Simulation summary

crystal; case; method; remark; result
Ru(CO)4* → Ru(CO)3* + CO* step on Al-terminated RuAl(100) already holding 1.9 CH3CH(CH2)CH3* per nm²; 1.07 nm² of surface per periodic cell; harmonic transition-state theory on optB88-vdW//rev-vdW-DF2; "the same calculation in rev-vdW-DF2 missed its lab check on clean surfaces' barriers; may be too fast, as any rise to the separated fragments isn't counted"; log10 of the reaction probability per collision from the gas (300 °C, if the layer doesn't block it) 0.0
the reaction Al(C2H5)3* → Al(C2H5)2* + C2H5* on Al-terminated θ-CuAl2(001) precovered with 6.2 C2H5 per nm²; 1.46 nm² cell; harmonic transition-state theory on r²SCAN+rVV10//rev-vdW-DF2; "the same calculation in rev-vdW-DF2 missed its lab check on clean surfaces' barriers; the layer has a lower arrangement that the search missed; the surface itself rearranges; the layer rearranges into a higher form than its reference, and a lower one may exist; may be too fast, as any rise to the separated fragments isn't counted"; log10 of the reaction probability per collision from the gas (300 °C, if the layer doesn't block it) -19.4
reaction MoH2Cp2* → MoHCp2* + H* on Si-terminated tetragonal MoSi2(112) precovered with 6.1 Cl per nm²; 1.65 nm² of surface per periodic cell; harmonic transition-state theory on rev-vdW-DF2; "this method missed its lab check on clean surfaces' barriers; the surface itself rearranges; the layer rearranges into a higher form than its reference, and a lower one may exist; the search may have missed a lower arrangement of the layer; may include a further rebuilding of the surface; getting through the layer probably has a higher barrier; may be too fast, as any rise to the separated fragments isn't counted"; log10 of the reaction probability per collision from the gas (300 °C, if the layer doesn't block it) -1.4
the reaction Al(C2H5)3* → Al(C2H5)2* + C2H5* on Al-terminated Al3Ti(110) precovered with 17.9 Ti per nm²; 1.4 nm² cell; harmonic transition-state theory on r²SCAN+rVV10//rev-vdW-DF2; "the same calculation in rev-vdW-DF2 missed its lab check on clean surfaces' barriers; the program warned about an electronic state; no saddle, and the path may rise further; may be too fast, as any rise to the separated fragments isn't counted"; log10 of the reaction probability per collision from the gas (300 °C) 0.0